Simulation summary

Calculations on ordered W0.5Mo0.5N (space group P-6m2) (P-6m2-ordered, unlike-pair fraction 6%) with SCAN yield a density of states N(E) averaged over approximately E_F ± 0.4 eV of 0.437 states/eV per atom.

Calculations on TiHf2NbO8 (space group C2/m) with BLYP (remark: doubtful) yield a density of states N(E) averaged over approximately E_F ± 0.4 eV of 0.308 states/eV per atom and a spin polarization P close to the Fermi level of 54.16 %.

Calculations on Pb6C5Ge (space group P3m1) (external pressure of 4.5 GPa) with PBEsol (remark: doubtful) yield a density of states N(E) averaged over approximately E_F ± 0.4 eV of 0.194 states/eV per atom.

With rev-vdW-DF2, we obtain for MoSn3Se8 (space group P-3m1) a density of states N(E) averaged over approximately E_F ± 0.4 eV of 0.360 states/eV per atom.

Calculations on LiInIr4O8 (space group F-43m) with PBE (remark: doubtful) yield a density of states N(E) averaged over approximately E_F ± 0.4 eV of 0.318 states/eV per atom.

With PBEsol, we obtain for Ti2Fe3Ga (space group P6_3/mmc) a density of states N(E) averaged over approximately E_F ± 0.4 eV of 0.754 states/eV per atom, a spin polarization P close to the Fermi level of 8.70 % and a maximum local spin moment of 1.574 Bohr magnetons.

Calculations on Ge5C7 (space group Cm) (external pressure of 6 GPa) with PBEsol yield a density of states N(E) averaged over approximately E_F ± 0.4 eV of 0.152 states/eV per atom.

Calculations on Re2WMoTe8 (space group Pm) with optB88-vdW yield a density of states N(E) averaged over approximately E_F ± 0.4 eV of 0.487 states/eV per atom.